[GGA-PBEsol] Ge2ZrTiO6 [Pmm2]: volume = 13 Å³/atom
[GGA-PBEsol] indium aluminum nitride InAl₂N₃ [Cm]: volume = 12 Å³/atom
[r²SCAN] titanium phosphide [Fm3̄m]: volume = 15 Å³/atom
[r²SCAN] CSi₁₁ [P3m1]: volume = 18 Å³/atom
[PBE+U+D3(BJ)-ATM] magnesium zinc oxide MgZnO₂ [R3̄m], -2.25% uniaxial strain along [0001]: volume = 10 Å³/atom
[LDA] InNaO [P4/mmm], +1.2% biaxial strain in the (001) plane: volume = 16 Å³/atom
[MACE-MPA-0 (machine-learned potential)] SrCd2As2 [P-3m1]: volume = 26 Å³/atom
[r2SCAN+D3(BJ)] hafnium tin sulfide HfSn₃S₈ [P4̄m2], at 4.5 GPa: volume = 21 Å³/atom